DFT results

formula  symmetry  functional  remark  result
InGa2Al3Sb6  P3m1, no. 156  LDA  doubtful: the gap is so narrow that the bands may be crossed or inverted  computed minimum direct band gap 0.111 eV
Be4MgSe4Te  Imm2, no. 44  PBEsol  -  electron effective mass m* 0.41 m_0